{"compound": "HNEtMe adsorbed on bare Rh(111)", "system": "intact molecule, surface coverage 1.01 nm^-2", "method": "rev-vdW-DF2", "remark": "the same calculation in r2SCAN+rVV10 missed its lab check", "adsorption energy (negative if bound) [eV]": -1.43}
{"compound": "quartz (silica)", "space_group": "P3₂21", "system": "Pb_Si, total magnetic moment 1 μB for q = -1 and 0 μB for q = -2", "method": "DFT-r2SCAN", "remark": "one vibration describes it poorly; such values missed their lab check", "Huang–Rhys factor in charge state -1, starting from the geometry of charge state -2": 86, "1D effective phonon energy ħΩ, charge -1, -1/-2 CCD [meV]": 17, "Huang–Rhys factor in charge state -2, starting from the geometry of charge state -1": 41, "1D effective phonon energy ħΩ, charge -2, -1/-2 CCD [meV]": 33, "emission FWHM at 0 K for hole capture in charge state -2 [eV]": 0.51}